Calculated properties

Calculations on YCo2Si2 (I4/mmm) with DFT (r2SCAN) yield a DOS near EF (about ±0.2 eV) of 0.456 states/eV per atom.

With DFT-PBEsol, we obtain for a palladium substitutional on nickel in Sc-Rh-Ni-Zn compound ScRhNiZn (#216) (1 out of 8) a DOS near EF (about ±0.4 eV) of 0.464 states/eV per atom.

With DFT-PBEsol, we obtain for B₄P₂AsSb (#160) (remark: doubtful: the gap is so narrow that the bands may be inverted) a directional harmonic mean hole mass ⟨1/mh*⟩⁻¹ of 0.302 m₀.

With MACE-MPA-0 (machine-learned potential), we obtain for a lanthanum substitutional on scandium (next to 10 Cu and 8 Ni) in Sc-Ni-Cu compound Sc₂Ni₅Cu₅ (#47) (1 out of 4) a substitution energy of -0.21 eV.

With hybrid DFT (HSE06), we obtain for the (101) surface of Ti2Ru3Ga (P4/mmm) (11.5 Å film) a workfunction of 3.71 eV.

Calculations on orthorhombic LaYO3 (Pnma) with optB88-vdW yield a calculated widest DOS gap near the Fermi level EF of 4.870 eV and a calculated energy gap between occupied and unoccupied states of 4.870 eV.

With DFT-PBEsol, we obtain for the (100) surface of Ca-Pt-Cu-Ga compound CaPtCuGa₂ (#129) (d_slab = 6.4 Å) a workfunction of 3.97 eV.

With hybrid DFT (HSE06), we obtain for the (100) surface of yttrium aluminum oxide (Y₄Al₂O) (#139) (d_slab = 11.4 Å) a calculated band gap of 0.00 eV.

Calculations on the (010) surface of SnSi8C (Cm) (3.7 Å film) with SCAN (remark: doubtful: it includes the strain energy of another functional's geometry) yield a surface energy γ of 1.03 J/m^2.

With B3PW91, we obtain for a neutral S vacancy (site 1 of 5) in Pb10S9Se (C2/m) (40-atom cell) a calculated widest DOS gap near the Fermi level EF of 0.838 eV and a calculated energy gap between occupied and unoccupied states of 0.838 eV.

Calculations on Hf₅C₄N (#87) with r2SCAN+SOC yield a DOS near EF (about ±0.2 eV) of 0.138 states/eV per atom.

Calculations on Nb₅CrCN₅ (#6) with DFT (r2SCAN) (remark: not the ground state) yield a lattice constant a of 4.376 Å, a b of 4.376 Å and a lattice constant c of 7.009 Å.

Calculations on Nb₅AsTe₂ (#8) (two dopants in close proximity) with DFT-PBEsol yield a DOS near EF (about ±0.4 eV) of 0.725 states/eV per atom and an energy change ΔE on forming the pair from isolated defects of 0.055 eV.

With r2SCAN+rVV10, we obtain for a zinc substitutional on copper (9-fold site) in Sc-Cu-Sn compound Sc₃Cu₄Sn₂ (#157) (1 out of 12) a DOS near EF (about ±0.4 eV) of 0.512 states/eV per atom.

With DFT (r2SCAN), we obtain for Mg3Ni2In2 (R-3m) a DOS near EF (about ±0.4 eV) of 0.346 states/eV per atom.

With PET-OMAD-S (machine-learned potential), we obtain for SnSiGe₂C (#8) a polycrystalline longitudinal sound velocity of 5.176 km s⁻¹, a transverse elastic wave velocity in the polycrystal of 2.775 km s⁻¹ and an elastic-constant Debye temperature TD of 345.5 K.

Calculations on Br substituting for Se in BaAg2SiS3Se (Cm) (1 in 4) with DFT (r2SCAN) yield a lattice constant a of 8.096 Å, a b of 9.732 Å, a lattice constant c of 6.303 Å, a mean nearest-neighbor distance dNN of the dopant site of 2.413 Å and a ΔV/V (per-atom volumes) of 1.337 %.

With DFT (r2SCAN), we obtain for the CuSbSe (010) surface (#62) (d_slab = 8.2 Å) a surface energy γ of 0.40 J/m^2.

Calculations on the (010) surface of V-Ni compound V₅Ni (#65) (d_slab = 12.0 Å) with v2-sregTM yield a DOS near EF (about ±0.2 eV) of 1.536 states/eV per atom.

With DFT-PBEsol, we obtain for a lithium substitutional on magnesium in Ba-Mg-Ag compound BaMgAg (#62) (1 out of 8) a DOS near EF (about ±0.4 eV) of 0.691 states/eV per atom.

With HSE06+D3(BJ), we obtain for a sheet of HfTa2SnSe8 (P2/m) (2 layers) a calculated band gap of 0.00 eV.

With DFT-PBEsol, we obtain for the (001) surface of tungsten aluminum selenide (W₄AlSe₈) (#216) (d_slab = 5.1 Å) a workfunction of 4.41 eV.

With TASK, we obtain for a neutral vacant aluminum site in Mg-Y-Al compound MgY₂Al (#123) (32 atoms per supercell) a DOS near EF (about ±0.4 eV) of 0.650 states/eV per atom.

With DFT (r2SCAN), we obtain for Ti3Pt (Pm-3n) a DOS near EF (about ±0.4 eV) of 1.164 states/eV per atom.

With DFT (r2SCAN), we obtain for the (010) surface of La-Au compound LaAu₆ (#15) (d_slab = 7.8 Å) a surface energy γ of 0.94 J/m^2.

With AM05, we obtain for LiLaGe2 (Pnma) a DOS near EF (about ±0.4 eV) of 0.295 states/eV per atom.

Calculations on the (110) surface of In2AsSb (Pmc21) (11.6 Å film) with r2SCAN+SOC (remark: doubtful: it includes the strain energy of another functional's geometry) yield a surface energy γ of 0.44 J/m^2.

Calculations on the Ba-Sr-Mg-Pd compound BaSrMgPd (#160) with hybrid DFT (HSE06) yield a calculated band gap of 0.00 eV.

With DFT-PBEsol, we obtain for the Ti-Nb-Sn compound TiNb₂Sn (#131) (remark: doubtful: the average over energy may be far from the value at the Fermi level itself, and can even change the other way) a DOS near EF (about ±0.4 eV) of 1.243 states/eV per atom.

Calculations on a phosphorus substitutional on tellurium (site 2 of 2) in LiHTe (#26) (25% P doping) with DFT-PBEsol yield a mean nearest-neighbor distance dNN of the dopant site of 1.443 Å and a ΔV/V (per-atom volumes) of -16.94 %.

With hybrid DFT (HSE06), we obtain for the (11-20) surface of copper iron antimonide (CuFeSb) (#160) (d_slab = 6.1 Å) (remark: doubtful: the cells may differ in a second way, such as a distortion that only some of them made, so their differences needn't come from the stated change) a DOS near EF (about ±0.2 eV) of 0.227 states/eV per atom, a near-EF spin polarization of 44.93 % and a largest single-site spin moment (m_max) of 3.144 μB.

With MACE-MPA-0 (machine-learned potential), we obtain for the Sc-Fe-Ga compound Sc₄FeGa₃ (#123) a K0 of 86 GPa.